Calculations on Ni8In2P in P4/mmm with DFT (r2SCAN) (remark: metallic, and in good metals electrons carry most of the heat) yield a bulk-to-shear modulus ratio of 2.42, a longitudinal sound velocity of 5.62 km s⁻¹, a shear-wave speed cs of 2.90 km s⁻¹, an average elastic wave velocity vm of 3.25 km s⁻¹, a ΘD of 419 K and a minimum lattice thermal conductivity κ_min of 1.2 W/m·K. With r²SCAN+rVV10, we obtain for C6H10Cl4N2Pt in P2_1/c an n-type DOS effective mass of 23 mₑ, a 300 K effective density of conduction-band states NC of 2.8e+21 per cm³, an energy separation between the two lowest conduction bands of 0.00 eV, a hole effective mass of 4.1 mₑ, a m*_DOS,h of 5.2 mₑ and an effective density of states for holes at T = 300 K of 3e+20 per cm³. With DFT (r2SCAN), we obtain for CaZn4 in I4/mmm a reflectance at a wavelength of 450 nm of 68 %, a reflectance at a wavelength of 550 nm of 80 %, a reflectance at a wavelength of 633 nm of 78 % and a reflectance at a wavelength of 650 nm of 78 %. Calculations on Y4RhPd2 in R-3m with DFT (r2SCAN) yield a bare Drude plasma energy of 3.83 eV, a lowest principal unscreened plasma frequency of 3.60 eV, a lowest plasmon frequency of 11.33 eV, a plasmonic FOM (−Re ε/Im ε) at 633 nm of 0.33, a solar absorptance at zero transmittance of 43 % and a visible light transmittance of a 10 nm film of 41 %.